Formula	Symmetry	System	lab value	Functional	Remark	Result
ZnCd<sub>3</sub>Se<sub>3</sub>Te	#8	-	-	PET-OMAD-S (machine-learned potential)	-	volume 28.1 Å³ per atom
Cu<sub>2</sub>La<sub>2</sub>GeSi	#99	-	-	PET-MAD-S 1.6 (machine-learned potential)	-	bulk modulus 56 GPa
CaTlO6Br	P312	-	-	r2SCAN+D3(BJ)-ATM	without LO-TO splitting	highest zone-center phonon 644 cm⁻¹
barium calcium antimonide BaCa<sub>2</sub>Sb<sub>2</sub>	#164	-	-	PBEsol	-	elastic constant C13 22.55 GPa; elastic constant C33 40.82 GPa; elastic constant C44 24.97 GPa; Poisson's ratio (Hill average) 0.268; longitudinal speed of sound in a polycrystal 3.701 km/s; transverse speed of sound in a polycrystal 2.084 km/s
HfCo<sub>3</sub>Al<sub>2</sub> intermetallic	#123	-	-	RPA@r2SCAN	-	formation energy -0.40 eV per atom
PoTeSe<sub>4</sub>	#10	[100], [010] shear strain component = +1.8%	-	LDA	-	energy relative to the unstrained cell 0.742 meV/atom; shear stress 0.488 GPa
ScAgSn intermetallic	#186	-	-	HSE06	doubtful: it includes the strain energy of another functional's geometry	formation energy -0.53 eV per atom
HfPtGa<sub>2</sub> intermetallic	#63	-	-	PBEsol	-	volume 16.3 Å³ per atom
Cs2SbO3F	I4mm	-	-	AM05	-	volume 19.3 Å³ per atom
Sr<sub>3</sub>Ba<sub>3</sub>As<sub>2</sub>PBr<sub>3</sub>	#8	(010) in-plane biaxial strain of +2.4%	-	r2SCAN	-	longest distance from Ba to its first shell of neighbours 3.620 Å; strain normal to the (010) plane -1.425 %
PtCaAs<sub>2</sub>O<sub>8</sub>	#12	-	-	r2SCAN	doubtful: two programs disagree under PBEsol	electron effective mass 1.65 electron masses
SnSc<sub>4</sub>C<sub>2</sub>Se	#187	-	-	r2SCAN	-	lattice constant a 3.444 Å; lattice constant c 13.54 Å; density 4.794 g/cm³; mean distance to the nearest neighbour 2.481 Å
C3S	#215	-	Ca3SiO5 (alite): refractive index = 1.718 (at 589 nm); Ca3SiO5 (hatrurite, R3m): size of the birefringence = 0.006 (at 589 nm, approximate value, natural mineral)	PBEsol	-	lowest optical phonon at the zone centre (negative if imaginary) 141.6 cm⁻¹; mean electronic relative permittivity 3.371; long-wavelength refractive index (mean over directions) 1.836; birefringence (extraordinary less ordinary index) 0.000
Li2O	Fm-3m	-	cohesive energy = 4.01 eV per atom (heats of formation)	AFQMC	-	cohesive energy 4.031 eV/atom
barium arsenide BaAs	#187	-	-	HSE06	-	calculated band gap 0.86 eV
zirconium gallium sulfide Zr<sub>2</sub>GaS<sub>4</sub>	#10	-	-	HSE06	-	formation energy -1.43 eV per atom
Mg2ZnN2	C2/m	-	-	r2SCAN	doubtful	hole mass (harmonic mean over directions) 1.592 m_e
Al<sub>2</sub>GeTe	#122	-	-	PET-MAD-S 1.6 (machine-learned potential)	-	lowest optical phonon at the zone centre (negative if imaginary) 80.54 cm⁻¹
LaAu2ZnGa2	P-3m1	-	-	PBEsol	-	phonon-limited resistivity at 300 K 35.0 μΩ cm
Sn<sub>3</sub>GeO<sub>8</sub>	#115	(110) in-plane biaxial strain of +2%	-	r2SCAN	-	volume 13.0 Å³ per atom
AlGa3N2P2	P3m1	-	-	r2SCAN	doubtful: differences from other cells or methods may come from unequal k-meshes, smearings or other settings	lowest optical phonon at the zone centre (negative if imaginary) 77.60 cm⁻¹
magnesium cadmium oxide Mg<sub>3</sub>CdO<sub>4</sub>	#12	same cell size and shape as Mg<sub>3</sub>ZnO<sub>4</sub>	-	r2SCAN	-	mean distance to the nearest neighbour 2.046 Å; mean distance from the Cd site to its 6 nearest neighbours 2.227 Å
B<sub>5</sub>N<sub>2</sub>As<sub>2</sub>Sb	#160	-	-	HSE06	-	calculated band gap 0.00 eV
Zn<sub>2</sub>Be<sub>2</sub>STe<sub>3</sub>	#115	-	-	PBEsol	-	elastic constant C13 46.11 GPa; elastic constant C33 89.89 GPa; elastic constant C44 38.82 GPa; Poisson's ratio (Hill average) 0.279; longitudinal speed of sound in a polycrystal 4.479 km/s; transverse speed of sound in a polycrystal 2.479 km/s